Simulation summary

Formula & Functional & √⟨u_c²⟩ of Mn at 298 K [Å] & Root mean square atomic displacement (Mn, ⊥ c, 298 K) [Å] & √⟨u_c²⟩ of Ga at 298 K [Å] & Root mean square atomic displacement (Ga, ⊥ c, 298 K) [Å] \\
\hline
D019 Mn3Ga & DFT-r2SCAN & 0.078 & 0.084 & 0.075 & 0.082 \\